Pt2RhTa in P4/mmm was studied in r²SCAN, where its phonon-induced electrical resistivity parallel to the basal plane at 300 K equals 14.19 μΩ·cm, its phonon-limited electrical resistivity ρc at 300 K equals 9.874 μΩ·cm, its electron-phonon coupling constant λ equals 0.109 and its electronic mean free path at T = 300 K equals 55.48 nm.

ZnAgMgSr in R3m was studied in r²SCAN, where its phonon-induced electrical resistivity parallel to the basal plane at 300 K equals 12.16 μΩ·cm, its phonon-limited electrical resistivity ρc at 300 K equals 27.36 μΩ·cm, its electron-phonon coupling constant λ equals 0.398 and its electronic mean free path at T = 300 K equals 9.328 nm.

Within GGA-PBEsol, LiY2Si2 in P4/mbm is found to have a phonon-induced electrical resistivity parallel to the basal plane at 300 K of 38.39 μΩ·cm, a phonon-limited electrical resistivity ρc at 300 K of 102.4 μΩ·cm, an electron-phonon coupling constant λ of 0.407 and an electronic mean free path at T = 300 K of 4.356 nm.

Within r²SCAN, RuTa2 in P4/mmm is found to have a phonon-induced electrical resistivity parallel to the basal plane at 300 K of 41.53 μΩ·cm, a phonon-limited electrical resistivity ρc at 300 K of 89.77 μΩ·cm, an electron-phonon coupling constant λ of 0.704 and an electronic mean free path at T = 300 K of 3.418 nm.

Within r²SCAN, Zr2TiSi2 in P4/mbm is found to have a phonon-induced electrical resistivity parallel to the basal plane at 300 K of 49.64 μΩ·cm, a phonon-limited electrical resistivity ρc at 300 K of 45.07 μΩ·cm, an electron-phonon coupling constant λ of 0.376 and an electronic mean free path at T = 300 K of 3.608 nm.

V2Mo in P-3m1 was studied in r²SCAN, where its phonon-induced electrical resistivity parallel to the basal plane at 300 K equals 16.73 μΩ·cm, its phonon-limited electrical resistivity ρc at 300 K equals 19.54 μΩ·cm, its electron-phonon coupling constant λ equals 0.569 and its electronic mean free path at T = 300 K equals 4.232 nm.

Within GGA-PBEsol, AuCuBa2 in R3m (on the lattice of Ba2CuZn) is found to have a phonon-induced electrical resistivity parallel to the basal plane at 300 K of 27.08 μΩ·cm, a phonon-limited electrical resistivity ρc at 300 K of 31.42 μΩ·cm, an electron-phonon coupling constant λ of 0.186 and an electronic mean free path at T = 300 K of 13.00 nm.

Al2Ti in P63/mmc (on the lattice of ScAl2) was studied in GGA-PBEsol (remark: doubtful), where its phonon-induced electrical resistivity parallel to the basal plane at 300 K equals 70.52 μΩ·cm, its phonon-limited electrical resistivity ρc at 300 K equals 47.84 μΩ·cm, its electron-phonon coupling constant λ equals 0.162 and its electronic mean free path at T = 300 K equals 7.576 nm.